Crystal; Space group; Case; Theory; Remark; Result
GaAl5As4Sb2; P3m1; neutral point defect Sb_As (site 3 of 4), 48-atom supercell, elemental reference states; DFT (PBEsol); -; defect formation enthalpy ΔHf 0.72 eV
(311)-oriented Cu3Au-type MnPt3 surface; -; 7.0 Å thin film; hybrid DFT (HSE06); -; calculated band gap 0.00 eV
K3ScTa2O9; P-3m1; -; DFT (r2SCAN); -; density of states within about 0.4 eV of the Fermi energy 0.557 states/eV per atom
In3Ga3N5As; P3m1; point defect C_N (site 2 of 5), on 1 of 20 sublattice sites; DFT (r2SCAN); -; substitution energy 2.02 eV
NbS2H; R3m; freestanding sheet, number of layers: 3; r2SCAN+D3(BJ); doubtful; E_vac − E_CBM 4.37 eV
AgZnIn; P3m1; neutral point defect Va_In, 27-atom supercell; DFT (PBEsol); doubtful; density of states within about 0.4 eV of the Fermi energy 0.330 states/eV per atom
ZrTaW14; Cmmm; neutral point defect Va_W (site 2 of 6), 32-atom supercell, elemental reference states; r2SCAN+SOC; doubtful: it includes the strain energy of another functional's geometry; defect formation enthalpy ΔHf 4.25 eV
RaGa2Br6; R3; freestanding sheet, number of layers: 2; r2SCAN+D3(BJ); -; electron effective mass m* 1.04 mₑ